Computed values

At the RPBE ΔSCF on r²SCAN+rVV10 geometries level, a surface Mo atom (bonded to O and 10 Mo, and to N of the adsorbate; 1.0 Å below the adsorbate-free surface's top heavy atom) beside intact adsorbed NH3 on Mo(110) surface with a 1/2 ML (2×1) oxygen overlayer in threefold sites (coverage 0.89 per nm²) shows a Mo 3d5/2 core-level binding energy relative to EF (calibrated against one experimental peak) of 228.08 eV and a Mo 3d5/2 chemical shift referenced to the substrate's own Mo 3d5/2 line of 0.18 eV.